HSE06 hybrid DFT gives monoclinic Li2PbPuSe4 (space group P2/m) a theoretical band gap of 0.3 eV. r2SCAN+rVV10 predicts that monoclinic K3Ce2NpSe6 (space group C2/m) has a formation energy of -2.0 eV per atom. r2SCAN meta-GGA gives monoclinic Hf2NiP (space group P21/m) a mean Bader charge (Hf) of 1.53 e, a mean Bader charge (Ni) of -1.40 e and a mean Bader charge (P) of -1.67 e. r2SCAN meta-GGA gives 119Sn Mössbauer spectroscopy of cubic SnGe7 (space group P-43m) an isomer shift against CaSnO3 or SnO2 (Sn) of 1.81 mm/s and a quadrupole splitting (Sn) of 0.00 mm/s. r2SCAN meta-GGA predicts that beta-lithium iodate has a mean Bader basin volume (Li) of 3.1 Å³, a mean Bader basin volume (I) of 18.2 Å³ and a mean Bader basin volume (O) of 17.3 Å³. r2SCAN shifted to the HSE06 gap gives hexagonal CsYO2 (space group P63/mmc) an onset of direct absorption at 1 per μm of 4.54 eV, a theoretical onset above band gap of 0.32 eV, an onset of direct absorption at 10 per μm of 5.75 eV, a direct absorption at 589 nm of 0.00 per μm and an efficiency of an ideal solar cell 0.5 μm thick by direct absorption of 0.0 %. r2SCAN meta-GGA predicts that tetragonal La4Ni2Ru (space group I-42d) has a volume of 25 Å³ per atom. r2SCAN meta-GGA predicts that orthorhombic TiIr2 (space group Cmmm) has a plasma frequency of 5.13 eV, a rms Fermi velocity of 5.14 ×10⁵ m/s, a resistivity times mean free path of 10.2 ×10⁻¹⁶ Ω m², a lowest plasma frequency of 3.86 eV, a highest plasma frequency of 5.71 eV and a resistivity times mean free path along best axis of 8.35 ×10⁻¹⁶ Ω m².